When C$_5$GeSi$_4$Sn$_2$ (space group P3m1) (under biaxial strain of +3.6% in the (10-10) plane) is calculated with r2SCAN, the lattice constant c is 17.51 Å, the density is 4.608 g/cm³, the mean distance to the nearest neighbour is 2.005 Å, the shortest distance from C to its first shell of neighbours is 1.894 Å, the longest distance from C to its first shell of neighbours is 2.293 Å and the strain normal to the (10-10) plane is -1.739 %.
When HfN$_6$Ti$_4$Zr (space group C2/m) is calculated with PBEsol, the volume is 10 Å³/atom.
We ran HSE06 on gamma-copper(I) bromide (space group F-43m) (+3% biaxial strain parallel to (001), zero out-of-plane strain) and found that its computed band gap is 1.2 eV. When unstrained CuBr (cubic, F-43m) is measured, the band gap is 2.94 eV (293 K).
We ran PBE on GeHf$_3$O$_8$ (space group P-43m) and found that its lattice constant a is 5.060 Å, its density is 9.432 g/cm³, its mean distance to the nearest neighbour is 1.970 Å, its shortest distance from Hf to its first shell of neighbours is 2.087 Å and its longest distance from Hf to its first shell of neighbours is 2.348 Å.
When Co$_3$Rh (space group Pm-3m) is calculated with PET-OMat-S (machine-learned potential), the shear modulus (Hill average) is 86.54 GPa, the Young's modulus (Hill average) is 208.9 GPa, the energy relative to the Cmmm structure is -8.24 meV/atom, the Poisson's ratio (Hill average) is 0.207, the longitudinal speed of sound in a polycrystal is 4.895 km/s and the transverse speed of sound in a polycrystal is 2.975 km/s.
When GaN$_4$Sc$_2$Y (space group I4/mmm) is calculated with PBEsol (remark: without LO-TO splitting), the highest zone-center phonon frequency is 520 cm-1.
When MgZnO2 (space group P3m1) is calculated with LDA, the computed band gap is 1.7 eV. When Mg0.5Zn0.5O (alloy) is measured, the band gap is 4.5 eV (film).
When ordered Na$_{0.75}$Li$_{0.25}$S (space group P-3m1) (under biaxial strain of +2.4% in the (0001) plane) is calculated with vdW-DF-cx, the computed smallest direct gap is 1.505 eV.